First-principles data

Compound & Space group & Method & Compression modulus [GPa] \\
\hline
Sc$_{2}$SnTe$_{4}$ & C2/m & r2SCAN & 33 \\
V$_{2}$B & I4/mcm & r2SCAN & 255 \\
NaErTi2O6 & Pmn21 & r2SCAN+rVV10 & 186 \\
CdBeS$_{2}$ & I-42d & r2SCAN & 76 \\